Simulation summary

amorphous GeS2, reaction S-S + H2O → S-OH + H-S of one molecule with one S-S bond, at one 2.02 Å bond picked as typical, with the attacked S bonded to 1 S and 1 Ge, and the leaving S to 1 S and 1 Ge at an angle of 105° to the bond, with the molecule beside it, before it reacts
functional: r2SCAN+rVV10
remark: a learned potential made the glass
Bader charge on S at the site of attack: -0.29 e
AIM charge on the departing sulfur atom: -0.30 e
net atomic charge of the molecule's O from Bader analysis: -1.24 e
partial charge (Bader) on the transferred H: 0.61 e

Bi2 cluster adsorbed on monolayer MoTe2, lowest form found, unreacted with the surface
functional: GGA-PBEsol
remark: the same calculation in r2SCAN+rVV10 missed its lab check
−E_form per atom of the adsorbed cluster, relative to isolated adatoms (positive = stable): 1.24 eV
energy cost of splitting off one atom as an isolated adatom: 2.48 eV
cohesive energy per atom of the adsorbed cluster, including its bonding to the surface, vs. free atoms (positive = bound): 1.70 eV

HfAl2O5 (amorphous), reaction Al-O + HCl → Al-Cl + H-O of one molecule with one Al-O bond, at one 1.85 Å bond picked as typical, with the attacked Al bonded to 4 O, and the leaving O to 3 Al at angles of 119° and 121° to the bond, in the product
functional: r2SCAN+rVV10
remark: a learned potential made the glass; other bonds change too; the molecule falls apart with no barrier
Bader charge on Al at the site of attack: 2.49 e
AIM charge on the departing oxygen atom: -1.53 e
net atomic charge of the molecule's Cl from Bader analysis: -0.84 e
partial charge (Bader) on the transferred H: 0.65 e

Ni atom inserted into amorphous AlN, charge +3, Fermi level at mid-gap, mean over cells' lowest sites
functional: DD-PBE0 on r2SCAN geometries
remark: not checked against measurements; a learned potential made the glass; charge or spin leaves the guest in some cells
formation energy with μ_Ni set to the energy of an isolated Ni atom: -0.09 eV